PBEsol run on Na2BiH [I4mm] finished: directionally averaged hole effective mass (harmonic mean) = 0.129 mₑ
HSE06+BSE run on Li3NbO4 [Imm2] finished: EB of the lowest-lying direct exciton = 1.371 eV, lowest dipole-allowed exciton energy = 3.741 eV, BSE refractive index at 589 nm = 1.667
PET-OMat-S (machine-learned potential) run on La3Y3InGa2Ge3 [#5], +3% biaxial strain in the (001) plane, other dimensions held (remark: without LO-TO splitting) finished: top zone-centre optical mode = 168 cm-1
r2SCAN run on Rb3TeF [#221], +2% biaxial strain in the (001) plane finished: atomic volume = 34.7 A^3/atom
PET-OMAD-S (machine-learned potential) run on WTiGe2 [P-6m2] finished: formation energy = -0.19 eV atom⁻¹
PET-OMat-S (machine-learned potential) run on SrCa2Au [#99] finished: single-crystal elastic constant C44 = 13.23 GPa, polycrystalline Poisson's ratio ν (Hill average) = 0.278, polycrystalline longitudinal sound velocity = 2.900 km s⁻¹, aggregate shear-wave velocity VS = 1.607 km s⁻¹, Debye temperature (elastic) = 162.7 K
r2SCAN+SOC run on Ta6C5 [#12], +2% biaxial strain in the (001) plane finished: average DOS within approximately ±0.4 eV of the Fermi level = 0.317 states/eV per atom, strain-induced change in total energy = 15.39 meV per atom, average in-plane stress (σxx + σyy)/2 (tensile > 0) = 10.07 GPa
HSE06 run on NaLiBe2Sb2 [#164] finished: calculated band gap = 1.37 eV
HSE06 run on Cd2GeO4 [#121] finished: CBM effective mass = 0.31 mₑ; vs lab value: Cd2GeO4 (amorphous): electron mass = 0.33 m_e
LDA run on Cr2InB2 [Cmmm] finished: atomic volume = 10.3 A^3/atom
LAK run on Ca3ZnN2O [P4/mmm] finished: CBM effective mass = 1.05 mₑ
HSE12s run on Ta3Cu2 [I4/mmm] finished: atomic volume = 15.8 A^3/atom